r²SCAN predicts that Hf₅Cd in P4/mmm, No. 123 has a calculated band gap of 0.00 eV.

DFT-LDA gives Pt₂IrCu₃ in P4/mmm, No. 123 a calculated band gap of 0.00 eV.

SevenNet-0 (machine-learned potential) gives Sr₂CdMoO₆ in I4/m, No. 87 (remark: without LO-TO splitting) a highest zone-center phonon frequency of 752 cm⁻¹.

r²SCAN gives Mg3CdS4 in R-3m (on the lattice of Mg3ZnS4) (remark: without LO-TO splitting) a highest zone-center phonon frequency of 407 cm⁻¹.